Calculated properties

Formula & Space group & System & Functional & Remark & E_form [eV] \\
\hline
tetragonal In9Mg2Sr & P4/mmm & Sr_In^0 center (site 3 of 4), 24-atom simulation cell, with respect to the elemental phases & PBEsol & - & -0.46 \\
Mg3HgZn4Te8 & P3m1 & neutral Zn-on-Mg antisite (site 2 of 3), 48-atom cell, from the pure elements & AM05 & doubtful: it includes the strain energy of another functional's geometry & 1.09 \\
Ba3Sr2Al5Sn & P-6m2 & neutral Sr vacancy, 33-atom cell, from the pure elements & r2SCAN & doubtful & 1.36 \\
tetragonal SnAgPd2 & P4/mmm & V_Ag^0 center, 32-atom simulation cell, with respect to the elemental phases & HSE06 & doubtful: it includes the strain energy of another functional's geometry & 0.42 \\